DFT results

At the HSE06 level, hydrogen interstitial in a-Ga$_2$O$_3$ (mean over 4 sites with 3 Ga around the hydroxyl's O) (remark: a learned potential made the glass; not checked against measurements) shows a smallest single-jump barrier for the proton to move to another O, charge +1 of 0.60 eV.
At the HSE06 level, one Cl atom replacing one O atom in a-InGaZnO$_4$ cooled at a rate of 3 K ps⁻¹ (at an O site originally bonded to Zn at 1.99 Å, In at 2.03 Å, In at 2.05 Å, Fermi level at the conduction band minimum, against ½Cl2 and ½O2) (remark: a learned potential made the glass; not checked against measurements; one site in one model) shows an energy of formation for charge state +1 of 1.31 eV.
At the rev-vdW-DF2//r2SCAN+rVV10 level, the reaction Hf(NMe2)4 → Hf(NMe2)3* + NMe2* (Hf(NMe2)4 = tetrakis(dimethylamido)hafnium) at a full inhibitor layer of methanethiol (bound by MeSH → CH3S* + ½ H2; 6.3 per nm²) on clean Ru(0001) (1.57 nm² cell) (remark: not checked against measurements; the inhibitors move aside, over an unknown barrier) shows a ΔE, separated reactants → adsorbed products of 1.44 eV.
According to r2SCAN, rocksalt AlN co-doped with 2.08% Zn on the cation sublattice and 2.08% O on the anion sublattice (stress-free, one quasi-random Al47ZnN47O cell) (remark: the same calculation in r2SCAN+rVV10 missed its lab check) has a total energy relative to the wurtzite structure of 351.5 meV per formula unit.
At the LAK level, hydrogen on oxygen's site in a stack of monoclinic HfO$_2$(001) sandwiched between TaN(001) electrodes (2.3 Å from the electrode's outer plane at interface 1, at a site bonded to 2 Hf + 1 Ta, 7.5×10¹³ per cm²) (remark: one site in one model; the defect moves or rebonds away from this site; includes a wider rearrangement of the stack; another form of the defect shifts it differently; only its sign was checked against measurements) shows a shift in electron barrier height (positive if the EWF increases) of -0.19 eV.
At the r2SCAN+rVV10 level, the 16-formula-unit anatase TiO$_2$ cell containing 1 substitutional La_Ti and 1 interstitial H_i (lowest arrangement found, stress-free, space group Pm) (remark: not checked against measurements) shows an avg. bond distance for Ti of 1.939 Å, an ECN of Ti of 5.7, an avg. bond distance for La of 2.337 Å, an ECN of La of 5.9, an avg. bond distance for H of 0.971 Å and an ECN of H of 1.
At the r2SCAN + T-matrix and Boltzmann transport level, silicon-site chromium ($\mathrm{Cr_{Si}}$) in 4H-silicon carbide in P6$_3$mc (4H polytype, hexagonal (h) Si site, neutral, 2 unpaired electrons, 1e20 defects/cm³) (remark: this method missed its lab check; leaves out scattering by the defect's spin or reorientation) shows a mean rate of pure mass-difference scattering of phonons by defects at 2 THz of 0.056 ns⁻¹, a mean rate of pure mass-difference scattering of phonons by defects at 3 THz of 0.32 ns⁻¹, a mean rate of pure mass-difference scattering of phonons by defects at 4 THz of 1.3 ns⁻¹, a mean rate of pure mass-difference scattering of phonons by defects at 6 THz of 14 ns⁻¹, a mean rate of pure mass-difference scattering of phonons by defects at 8 THz of 82 ns⁻¹ and a mean rate of pure mass-difference scattering of phonons by defects at 12 THz of 42 ns⁻¹.
According to r2SCAN, a Ga atom (bonded to 4 O; 2.14 Å from the defect) at an O vacancy (charge 0; the missing O was bonded to 2 Ga and 1 Zn; nearest metals Ga at 1.4 Å, Zn at 1.8 Å, Ga at 2.1 Å, Ga at 3.3 Å and Zn at 3.3 Å) in amorphous gallium zinc oxide with an atomic Ga:Zn ratio of 1:1 (remark: such values missed their lab check; a learned potential made the glass) has a ⁷¹Ga quadrupolar coupling constant C_Q of 21.8 MHz and a η (EFG) of 0.51.
At the rev-vdW-DF2 level, substitutional Rh at the Ni site 1.7 Å below the Ni/Si-terminated NiSi(111) surface (axes b < a < c) (remark: this method missed its lab check on pure metals) shows a Rh-on-Ni substitutional formation energy E$_{form}$ with chemical potentials from the elemental solids (Ni ferromagnetic) of -0.48 eV and an E$_{seg}$ (vs. equivalent site 4.0 Å deep, negative when this site is preferred) of -0.04 eV.
At the DD-RSH-CAM level, Cr on Ga's site in zinc-blende GaP in F-43m (remark: a charge may not be stable; this method missed its lab check) shows a most positive thermodynamically stable charge state of 1 e and a lowest value of q among the stable charge states of -2 e.
At the r2SCAN-D4/SMD//B3LYP-D4 with no outer waters level, the aqueous conversion of [Cu(HSO4)(H2O)5]⁺ (octahedral, doublet, ligand bound by 1 sulfuryl O, protonated at sulfuryl O) to [Cu(HSO4)(H2O)4]⁺ (square pyramidal, doublet, ligand bound by 1 sulfuryl O, protonated at sulfuryl O) (balanced by liquid water; ligand, in any protonation state: sulfate) (remark: not checked against measurements) shows a ΔG° at 25 °C of 10.4 kJ/mol.
At the r2SCAN level, Si on Pd's site paired with one Pd vacancy in Pd2Si in P-62m (remark: not checked against measurements; its lowest form is 2 × Pd vacancy plus Si interstitial; a lower path may exist; may depend on the cell's size; the crystal distorts easily, so it may depend on the cell) shows a saddle-point volume minus initial-state volume for a jump along c of 0.9 Å^3 and a magnitude of the imaginary frequency at the saddle point along c of 1.9 THz.
At the LAK on r2SCAN geometries level, an O vacancy (charge +1; the missing O was bonded to 4 In; nearest metals In at 1.9 Å, In at 2.1 Å, In at 2.5 Å, Zn at 2.9 Å and In at 2.9 Å) in amorphous In-Zn oxide (In:Zn = 1:2) (remark: not checked against measurements; a learned potential made the glass; it may ionize in a larger cell; this form is never the stable one in HSE06) shows a root-mean-square width of the entire electron spin resonance spectrum arising from indium, gallium and hydrogen hyperfine interactions of 215.0 mT, a square root of the second central moment of the full EPR spectrum due to In, Ga and H hyperfine interactions without the nucleus contributing most of 90.2 mT and a participation ratio (PR) of the spin density as a fraction of a roughly 160-atom cell of 0.072.
According to scalar-relativistic r2SCAN, an isolated system of one neutral neon atom and one neutral silver atom (lowest electronic state found, positive if the Ag end is positive) has an electric dipole moment at an internuclear distance of 0.5 Å of 0.02 D, an electric dipole moment at an internuclear distance of 0.6 Å of -0.67 D, an electric dipole moment at an internuclear distance of 0.7 Å of -1.72 D, an electric dipole moment at an internuclear distance of 0.8 Å of -2.03 D, an electric dipole moment at an internuclear distance of 0.9 Å of -1.88 D and an electric dipole moment at an internuclear distance of 1 Å of -1.54 D.
At the PBE0-D3(BJ)//ωB97X-D3(BJ) level, the gas-phase dissociative electron attachment e⁻ + NEt3 → CH3CH2N(CH2)CH2CH3 + CH3⁻ (parent molecule: triethylamine) (remark: not checked against measurements) shows an E$_{th}$ (thermochemical, 0 K) of 3.32 eV.
At the LAK on r2SCAN geometries level, an In atom (neighbours O at 2.11, 2.16, 2.21, 2.24, 2.27 and 2.30 Å; nearest metal Zn at 3.17 Å; 4.74 Å from the defect) at an O vacancy holding one H (charge 0; as H on metal; the missing O was bonded to 3 In and 1 Zn; nearest metals In at 1.8 Å, Zn at 2.1 Å, In at 2.2 Å, In at 2.4 Å and Ga at 3.3 Å) in amorphous phase of In-Ga-Zn-O with 2:1:1 cation stoichiometry (remark: not checked against measurements; a learned potential made the glass; it may ionize in a larger cell; the isotropic part lacks core polarization; this form is never the stable one in HSE06) shows an isotropic part of the ¹¹⁵In hyperfine tensor of 26.2 MHz, a smallest-magnitude eigenvalue of the In-115 hyperfine matrix of 25.6 MHz, a ¹¹⁵In HFCC (intermediate-magnitude principal component) of 25.8 MHz and a strongest principal hyperfine coupling to the indium-115 nucleus of 27.2 MHz.
At the HSE06-D3(BJ)//r2SCAN+rVV10 level, the reaction [C4H9S]* + Hf(MeCp)2Me2 → Me* + [C4H9S]Hf(MeCp)2Me (Hf(MeCp)2Me2 = dimethylbis(methylcyclopentadienyl)hafnium) at a full inhibitor layer of butanethiol (bound by BuSH + OH* → C4H9S* + H2O; 3.3 per nm²) on a-HfO$_2$ with a surface OH coverage of 6.7 per nm² (1.19 nm² cell) (remark: not checked against measurements; in the adsorbed product the ligand only bridges to the surface; one patch of a glass that a learned potential made) shows a ΔE, separated reactants → adsorbed products of 0.47 eV.
According to r2SCAN, an In atom (neighbours O at 2.08, 2.08, 2.14, 2.18 and 2.30 Å; H at 2.44 Å; nearest metal In at 3.05 Å; 2.44 Å from the defect) at interstitial H (charge 0; as H on metal; nearest metals Zn at 1.9 Å, In at 2.1 Å, In at 2.4 Å, Zn at 2.8 Å and In at 3.3 Å) in amorphous phase of In-Ga-Zn-O with 3:1:2 cation stoichiometry (remark: a learned potential made the glass; the structure isn't a minimum in HSE06; this method's Ga and In couplings were 30 to 70% too small in two measured radicals; the isotropic part lacks core polarization; this form is never the stable one in HSE06) has an isotropic part of the ¹¹⁵In hyperfine tensor of -88.0 MHz, a smallest-magnitude eigenvalue of the In-115 hyperfine matrix of -81.0 MHz, a ¹¹⁵In HFCC (intermediate-magnitude principal component) of -90.0 MHz and a strongest principal hyperfine coupling to the indium-115 nucleus of -92.0 MHz.
At the ωB97M-V//ωB97X-D3(BJ) level, the gas-phase dissociation AlCl3(SMe2)⁻ (in loosely held pieces) → AlCl3⁻ + Me2S (remark: not checked against measurements) shows a dissociation energy D_0 of 1.11 eV.
At the ωB97X-D3(BJ) level, gaseous Cu(OMe)⁺ (doublet, cation of: methoxocopper) shows a Hirshfeld charge q(Cu) of 0.77 e, a q$_{Hirshfeld}$(OMe) of 0.23 e, a Hirshfeld ρ$_s$(Cu) of 0.08 and a Hirshfeld spin population on the methoxy ligand of 0.92.
At the scalar-relativistic PBE0 level, an isolated system of one neutral manganese atom and one neutral yttrium atom (lowest electronic state found, spin-unrestricted) (remark: unlike r2SCAN's) shows an excess of α over β electrons at an interatomic distance of 0.3 Å of 2, an excess of α over β electrons at an interatomic distance of 0.45 Å of 2, an excess of α over β electrons at an interatomic distance of 0.5 Å of 0.00 and an excess of α over β electrons at an interatomic distance of 2.2 Å of 4.
At the r2SCAN+rVV10 level, one CO2 molecule in hydrogen-free a-SiOC containing 9 at.% carbon (Si$_{42}$C$_{10}$O$_{64}$ cell) (at one cell's bottleneck, in a ring of 10 Si, 1 C and 9 O atoms, centred 2.43 Å from the nearest atom of the undisturbed glass, closest contact C to O 2.52 Å, at the transition state) (remark: the glass is a bond-switching model; for the intact gas, which may also react with the glass) shows a highest harmonic normal-mode frequency of the gas species with the glass network fixed of 2410 cm⁻¹, a 2nd highest harmonic normal-mode frequency of the gas species with the glass network fixed of 1350 cm⁻¹, a harmonic wavenumber ν̃ of the 3rd highest guest mode in a rigid glass matrix of 640 cm⁻¹, a rigid-host harmonic frequency ω of guest mode 4 (in descending order of frequency) of 630 cm⁻¹, a rigid-host harmonic frequency ω of guest mode 5 (in descending order of frequency) of 300 cm⁻¹ and a rigid-host harmonic frequency ω of guest mode 6 (in descending order of frequency) of 160 cm⁻¹.
At the r2SCAN + one-dimensional multiphonon theory with HSE06 coupling level, zirconium-site mercury ($\mathrm{Hg_{Zr}}$) in monoclinic zirconia in P2$_1$/c (net spin 0 μB at charge 0 and 1 μB at charge -1, in a metastable form at charge 0) (remark: a lower electronic state was found; one charge is never the lowest (negative U); the host also self-traps holes; near or past the s-wave limit, so it only shows fast capture; such values missed their lab check badly, and real capture can be far faster) shows a direct non-radiative multiphonon capture cross-section for holes at 300 K, defect initially in charge state -1 of 7.7e-15 cm².
According to LAK + Landauer transport, the Σ59 (7-13)[11-2] symmetric tilt grain boundary in CsCl-type RhAl (remark: the same calculation in r2SCAN missed its lab check on pure metals' clean boundaries) has a specific resistance of 4.06 fΩ m², a ⟨R⟩, average electron reflection probability of 63.4 % and a Landauer conductance divided by cross-sectional area of 0.1561 ×10¹⁵ S/m².
According to ωB97M(2)//PBE0-D3(BJ), the gas-phase reaction SiCl3(NSi2H6) → SiCl3 + NSi2H6 (NSi2H6: disilylamido) (remark: not checked against measurements) has a BDE at 298 K of 493.6 kJ/mol.
According to DD-r2SCAN, a pair made of substitutional sulfur and an interstitial hydrogen atom ($\mathrm{S_{Si}}$–$\mathrm{H_{i}}$) in silicon-I (net spin 0 μB at charge +1 and 1 μB at charge 0) (remark: depends on the cell's size; such barriers missed their lab check, and real ones can be far lower) has a Marcus activation energy for electron capture by the defect in charge state +1 of 0.05 eV.
According to ωB97M-V//r2SCAN+rVV10, the etch step (*O)3Si(OH) + H2O(g) → (*O)2Si(OH)2 + *OH (H2O breaking the Si-O back bond) on α-cristobalite SiO$_2$(101) with 4.9 single Si-OH groups per nm² (1.63 nm² cell) (remark: r2SCAN+rVV10 missed its lab check on barriers) has an activation barrier relative to the adsorbed state of 1.75 eV, a transition state energy with respect to the separated reactants of 1.09 eV and an E$_a$,rev of 0.71 eV.
At the r2SCAN level, V_O + N near the interface of a-SiO$_2$ on a-InGaZnO$_4$ (model 2) (0.5 Å into the amorphous InGaZnO4 from interface 1) (remark: one site in one model; one charge is only metastable; the glass itself may hold the carrier; includes a wider rearrangement of the stack; the same calculation in HSE06 missed its lab check) shows a (+1/0) charge transition level above the a-InGaZnO$_4$ VBM of -0.49 eV.
At the ωB97M-V//ωB97X-D3(BJ) level, the gas-phase dissociation ZnEtI⁺ → ZnEt⁺ + I (remark: not checked against measurements) shows a dissociation energy D_0 of 1.24 eV.
According to RPA+rSE@PBEsol//r2SCAN+rVV10, SiCl$_4$ on anatase TiO$_2$(101) with a fluorinated surface of 5.2 terminal F and 5.2 bridging F per nm² (coverage 0.86 per nm², intact) (remark: not checked against measurements) has an adsorption energy, defined as E(adsorbate/surface) − E(surface) − E(free adsorbate) of -0.36 eV.
According to r2SCAN ΔSCF, a vacancy of N in β-Si3N4 in P63/m (charge +1, on the N site with 3 Si at 1.73 Å, atom: N with 3 Si at 1.72 to 1.75 Å, 2.8 Å from the defect) (remark: such values missed their lab check) has a N 1s XPS chemical shift vs. the equivalent site in the defect-free crystal of 0.60 eV, a N 1s core-level binding energy shift relative to the average over N sites in the perfect crystal of 0.70 eV, a N 1s initial-state CLS vs. the equivalent site in defect-free bulk of 0.85 eV and a ΔE$_B$(N 1s) due to final-state effects (vs. the same site in the pristine host) of -0.25 eV.
At the r2SCAN+rVV10 level, a C atom (bonded to H, N and 2 C; C-N 1.46 Å, C-C 1.52 to 1.53 Å) of gaseous 1,3-diisopropyltriazene (Htriaz) (isolated molecule) shows a bonded C–H distance of 1.09 Å.